DFT results

formula	space group	theory	average volume of rubidium atoms by Bader partitioning [Å³]	average volume of americium atoms by Bader partitioning [Å³]	average volume of tungsten atoms by Bader partitioning [Å³]	average volume of oxygen atoms by Bader partitioning [Å³]
RbAmW2O8	C2/c	r²SCAN	23.3	17.1	9.2	13.5